First-principles data

1. low-density a-InGaZnO4 model with ρ = 5.53 g·cm⁻³, O atom (bonded to 3 In and 1 Zn; 2.64 Å from the defect) at interstitial H (charge -1; as H on metal; nearest metals Ga at 1.6 Å, Zn at 2.0 Å, Ga at 2.6 Å, Zn at 3.1 Å and In at 3.2 Å): r2SCAN meta-GGA (remark: such values missed their lab check; a learned potential made the glass; usually not the lowest form at this charge) NQCC C_Q for ¹⁷O 2.58 MHz, ηQ 0.36